At the harmonic transition-state theory on rev-vdW-DF2 level, the reaction SiOC(CH3)(CHC(CH3)(O))* → acac* + Si* on Ni/Si-terminated NiSi(010) (axes b < a < c) (acac: acetylacetonate) (remark: this method missed its lab check on barriers) shows a log10(k_1/s⁻¹), forward step, T = 200 °C of 3.6, a log10(k_1/s⁻¹), forward step, T = 300 °C of 5.3, a log10(k_1/s⁻¹), forward step, T = 400 °C of 6.4 and a log10 of the reverse rate constant in s⁻¹ at 300 °C, per site at unit coverages of 1.3.